We ran RPBE//rev-vdW-DF2 on the ZnI(a) → Zn(a) + I(a) dissociation step on the Mo(110) facet (remark: a bond is so stretched that an adsorbate may be little more than its pieces; the path may rise further; the barrier may be far too high, as the path may not begin at the reactant's lowest pose; the path may not begin at the reactant's pose; only an estimate, as no saddle converged) and found that its activation barrier relative to the adsorbed reactant is 0.55 eV.